Computed values

formula	space group	functional	lowest optical phonon frequency at Γ (imaginary shown as negative) [cm^-1]
monoclinic lead chloride	P2_1/m, #11	AM05	38.73